According to r2SCAN+rVV10, the reaction HfCl4 → HfCl3* + Cl* at a full inhibitor layer of pyridine (bound by pyridine → C5H4N* + ½ H2; 4.5 per nm²) on clean TiN(100) (1.78 nm² supercell) (remark: other bonds change too; the inhibitors move aside, over an unknown barrier) has a reacting Hf-Cl distance at the transition state of 3.04 Å, a reacting Hf-N distance at the transition state of 2.27 Å and a reacting Cl-Ti distance at the transition state of 2.72 Å.
At the r2SCAN+rVV10 level, the reaction HfCl4 → HfCl3* + Cl* at a full inhibitor layer of diethyl sulfide (bound by Et2S → C4H9S* + ½ H2; 2.7 per nm²) on bare Cu(111) surface (1.48 nm² supercell) (remark: the inhibitors move aside, over an unknown barrier) shows a reacting Hf-Cl distance at the transition state of 3.60 Å and a reacting Cl-Cu distance at the transition state of 2.77 Å.
At the r2SCAN+rVV10 level, the reaction HfCl4 → HfCl3* + Cl* at a full inhibitor layer of benzaldehyde (bound by benzaldehyde → C7H5O* + ½ H2; 2.5 per nm²) on bare Ru(0001) surface (1.57 nm² supercell) (remark: the inhibitors move aside, over an unknown barrier) shows a reacting Hf-Cl distance at the transition state of 3.23 Å and a reacting Cl-Ru distance at the transition state of 2.41 Å.